Within r²SCAN, Rb2ZnSnS4 in I-4 is found to have an electronic permittivity by r2SCAN of 4.35.

Nd2O2(O2) in C2/m was studied in r²SCAN, where its electronic permittivity by r2SCAN equals 4.05.